Calculated properties

Ru4Zn2GaGe (space group P4/mmm, No. 123), neutral Ru on the Ge site, 32-atom simulation cell
functional: HSE06 hybrid DFT
density of states within about 0.4 eV of the Fermi level: 0.805 states/eV per atom

AlB2-type ScB2 (space group P6/mmm), Zn substituting for Sc, 1 in 8
functional: DFT-LDA
density of states within about 0.4 eV of the Fermi level: 0.273 states/eV per atom

AgPd11Cu4B2 (space group Pm, No. 6), distant dopant pair
functional: mBEEF
remark: doubtful: the cells may differ in a second way, such as a distortion that only some of them made, so their differences needn't come from the stated change
density of states within about 0.4 eV of the Fermi level: 0.429 states/eV per atom

BaCaPd10 (space group Pmmm), neutral Pd vacancy (site 4 of 5), 24-atom cell
functional: v2-sregTM
density of states within about 0.4 eV of the Fermi level: 0.883 states/eV per atom

Zr4NiGe (space group I422, No. 97), substitutional As impurity at the Ge site, 1/4 substitution
functional: HSE06 hybrid DFT
density of states within about 0.4 eV of the Fermi level: 0.808 states/eV per atom

MoSi2 (space group Pnma, No. 62)
functional: rVV10
density of states within about 0.4 eV of the Fermi level: 0.113 states/eV per atom

Pd2Au8Al (space group P-1, No. 2), neutral Au-site vacancy (site 4 of 4), 33-atom simulation cell
functional: HISS
density of states within about 0.4 eV of the Fermi level: 0.264 states/eV per atom

ordered Sn0.4Si0.6 (space group Cm, No. 8), substitutional In impurity at the Sn site (site 1 of 4), 1/12 substitution
functional: DFT (PBEsol)
density of states within about 0.4 eV of the Fermi level: 0.099 states/eV per atom

Hf2TaSe4Te2 (space group P3m1, No. 156)
functional: HSE06+D3(BJ)
density of states within about 0.4 eV of the Fermi level: 0.267 states/eV per atom

NbPd9Ag2 (space group P4/mmm, No. 123)
functional: DFT-LDA
density of states within about 0.4 eV of the Fermi level: 0.859 states/eV per atom

CaLaCo4 (space group F-43m, No. 216)
functional: r2SCAN-L
density of states within about 0.4 eV of the Fermi level: 1.165 states/eV per atom
spin polarisation near the Fermi level: -58.65 %
largest spin moment on one atom: 1.305 μB

ZrRh2Cu (space group Fm-3m), neutral Cu vacancy, 32-atom cell
functional: HSE03
density of states within about 0.4 eV of the Fermi level: 0.481 states/eV per atom

Nb2WSi6 (space group C222, No. 21)
functional: DFT (PBEsol)
density of states within about 0.4 eV of the Fermi level: 0.313 states/eV per atom

OsRuAl4 (space group Pmc21)
functional: r2SCAN meta-GGA
density of states within about 0.4 eV of the Fermi level: 0.362 states/eV per atom

rock-salt TiC (space group Fm-3m)
functional: r2SCAN-L
density of states within about 0.4 eV of the Fermi level: 0.148 states/eV per atom

La5Pb3Se (space group P63/mcm), neutral Pb vacancy, 36-atom cell
functional: r2SCAN+SOC
density of states within about 0.4 eV of the Fermi level: 0.817 states/eV per atom